compound; system; functional; remark; adsorption energy relative to that on the clean surface (positive = destabilized) [eV]
atomic H adsorbed on Si-terminated CoSi2(111) precovered with 2.7 Me-amd per nm²; 1.49 nm² cell, Me-amd: N,N'-dimethylacetamidinate; optB88-vdW//rev-vdW-DF2; "the same calculation in rev-vdW-DF2 missed its lab check on clean surfaces; the layer rearranges into a lower form than its reference; the clean surface's cell may differ in width"; 0.05
CH2CH2OH adsorbed on Ru(0001) precovered with 1.3 hfac per nm²; 1.59 nm² cell, hfac: hexafluoroacetylacetonate; rev-vdW-DF2; "this method missed its lab check on clean surfaces; the clean surface's cell may differ in width"; -0.39
Mo(PhEt)2 adsorbed on Mo(321) precovered with 7.8 O per nm²; 1.67 nm² cell, PhEt: ethylbenzene; RPBE//rev-vdW-DF2; "the same calculation in rev-vdW-DF2 missed its lab check on clean surfaces; a pose with a barely broken bond is lower; an adsorbate's ring lies on the surface, and has nearly left its metal; an adsorbed state may be short-lived; it binds differently on the clean surface"; 3.57
NH₂ adsorbed on (111)-oriented iridium after prior adsorption of 1.2 C₅H₅ groups per nm²; surface cell area 1.61 nm²; r²SCAN+rVV10//rev-vdW-DF2; "the same calculation in rev-vdW-DF2 missed its lab check on clean surfaces; the clean surface's cell may differ in width"; 0.19
AlH3(N(CH3)3) adsorbed on Rh(111) precovered with 2.5 Me-amd per nm²; 1.57 nm² cell, Me-amd: N,N'-dimethylacetamidinate; RPBE//rev-vdW-DF2; "the same calculation in rev-vdW-DF2 missed its lab check on clean surfaces; it may split as it lands; the clean surface's cell may differ in width"; 1.84
Ni(iPr-amd)2 adsorbed on Ni/Si-terminated NiSi(111) precovered with 2.6 H per nm²; 1.54 nm² cell, iPr-amd: N,N'-diisopropylacetamidinate; r²SCAN+rVV10//rev-vdW-DF2; "the same calculation in rev-vdW-DF2 missed its lab check on clean surfaces; the layer rearranges into a higher form than its reference, and a lower one may exist; it binds differently on the clean surface"; 0.09
Al(CH3CH(CH2)CH3)3 adsorbed on Al/Ni-terminated NiAl(110) precovered with 1.8 dmap per nm²; 1.64 nm² cell, dmap: 1-dimethylamino-2-propoxide; r²SCAN+rVV10//rev-vdW-DF2; "the same calculation in rev-vdW-DF2 missed its lab check on clean surfaces; an adsorbed state may be short-lived; the clean surface was searched harder than the layer; it binds differently on the clean surface"; 0.65
TaF₅(ads) on TaSi₂(101̄2) (Si-term., 3.9 N(CH₃)₂/nm² preadsorbed); surface cell area 1.53 nm²; rev-vdW-DF2; "this method missed its lab check on clean surfaces; it binds differently on the clean surface"; 0.39
Cu(hfac)(cod) adsorbed on Al-terminated θ-CuAl2(001) precovered with 3.8 C2H5 per nm²; 1.83 nm² cell, cod: 1,5-cyclooctadiene, hfac: hexafluoroacetylacetonate; RPBE//rev-vdW-DF2; "the same calculation in rev-vdW-DF2 missed its lab check on clean surfaces; the layer rearranges into a higher form than its reference, and a lower one may exist; an adsorbed state may be short-lived; it may split as it lands; a bond is so stretched that an adsorbate may be little more than its pieces; the clean surface was searched harder than the layer; it binds differently on the clean surface"; 2.05
RhCl(CO)₂ adsorbate on the RhAl(110) slab with mixed Al–Rh termination and a pre-existing Cl adlayer of 5.9 atoms/nm²; surface cell area 1.01 nm²; optB88-vdW//rev-vdW-DF2; "the same calculation in rev-vdW-DF2 missed its lab check on clean surfaces; an adsorbed state may be short-lived; it may split as it lands"; 1.10
Si₂Cl₆ on Si-terminated Mo₃Si(110) with 5.2 I atoms per nm² preadsorbed; surface cell area 1.35 nm²; r²SCAN+rVV10//rev-vdW-DF2; "the same calculation in rev-vdW-DF2 missed its lab check on clean surfaces; it binds differently on the clean surface"; 0.05
Al(C₂H₅)₃ on Al-terminated Al₃Ta(110) with 7.2 Cl atoms per nm² preadsorbed; surface cell area 1.4 nm²; RPBE//rev-vdW-DF2; "the same calculation in rev-vdW-DF2 missed its lab check on clean surfaces; the surface itself rearranges; the layer rearranges into a lower form than its reference; an adsorbed state may be short-lived; it may split as it lands; may include a further rebuilding of the surface; it binds differently on the clean surface"; 0.28
CoCl on the Al/Co-terminated (110) surface of CoAl at an initial CH₃ coverage of 6.6 nm⁻²; surface cell area 0.91 nm²; RPBE//rev-vdW-DF2; "the same calculation in rev-vdW-DF2 missed its lab check on clean surfaces; the program warned about an electronic state"; 1.40
Al(CH₃)₂Cl on Al/Sc-terminated Al₃Sc(111) with 16.4 preadsorbed Al atoms/nm²; surface cell area 1.16 nm²; r²SCAN+rVV10//rev-vdW-DF2; "the same calculation in rev-vdW-DF2 missed its lab check on clean surfaces; the surface itself rearranges; an adsorbed state may be short-lived; it binds differently on the clean surface"; 0.12
SiH3N(CH3)2 adsorbed on Si-terminated IrSi(011) (axes b < a < c) precovered with 2.5 CH2CHCH2 per nm²; surface cell area 1.57 nm²; r²SCAN+rVV10//rev-vdW-DF2; "the same calculation in rev-vdW-DF2 missed its lab check on clean surfaces; the layer rearranges into a higher form than its reference, and a lower one may exist; it may split as it lands; a pose with a barely broken bond is lower; an adsorbed state may be short-lived"; 1.22